Simulation summary

Ga2CaSb2 (R-3m); PBE; formation energy: -0.44 eV per atom